First-principles data

According to transition-state theory on r2SCAN+rVV10 (no better than guessing on published processes), the initial uptake of MoCl5 after the inhibitor butylphosphonic acid (100 Pa; a full layer wherever it stays) on amorphous WO3 with 4.1 OH per nm² (a model of tungsten's native oxide) versus amorphous SiO2 with 4.1 OH per nm² (precursor at 10 Pa) (remark: this method missed its lab check on sticking probabilities; first steps on ideal surfaces, not a film's selectivity; one patch of a glass that a learned potential made; the limits are for a further step that takes 1 s or no time; the slab has a lower form; this approach missed its lab check on selectivity; uptake on SiO2 is rough; uptake on oxidised W is rough) has a lower limit of log10 of the uptake rate on oxidized W over that on SiO2 at 250 °C of -0.9, a lower limit of log10 of the uptake rate on oxidized W over that on SiO2 at 400 °C of -0.1, a lower limit of log10 of the uptake rate on oxidized W over that on SiO2 at 550 °C of 0.4, an upper limit of log10 of the uptake rate on oxidized W over that on SiO2 at 250 °C of 4.6, an upper limit of log10 of the uptake rate on oxidized W over that on SiO2 at 400 °C of 4.3 and an upper limit of log10 of the uptake rate on oxidized W over that on SiO2 at 550 °C of 3.8.